According to PET-OMAD-S (machine-learned potential), ScAl3N4 (space group Cm) has a bulk modulus of 175 GPa.